Compound, Space group, Method, Remark, Mixing energy relative to Ba2Cu2O3 and Ba2Ag2O3 in the C2/m structure [meV per atom]
monoclinic Ba2CuAgO3, Cm, r2SCAN+D4, doubtful: it includes the strain energy of another functional's geometry, 6.761